Computed values

Formula, Space group, Case, Theory, Remark, Theoretical band gap [eV]
Pb₈S₃Se₃Te₂, #10, -, hybrid DFT (HSE06), -, 0.63
Ba₂HIO, -, "(100) surface slab, ≈12-Å-thick layer, indices in the ordered crystal's lattice basis", sX-LDA, -, 3.61
CGeTi₃ (110) surface, #63, d_slab = 6.0 Å, HSEsol, -, 0.00
Au₂Ca₂Zn, #127, -, sX-LDA, -, 0.00
AlMnPt₂ (110) surface, #123, d_slab = 16.1 Å, hybrid DFT (HSE06), not the ground state, 0.00
Be₃SSe₂, #12, -, HSE06+D3, -, 4.05
AsGa₃InSb₃ (112̄0) surface, #160, d_slab = 8.6 Å, hybrid DFT (HSE06), -, 1.32
Ca₂F₈Rh (001) surface, #12, d_slab = 12.7 Å, hybrid DFT (HSE06), -, 1.92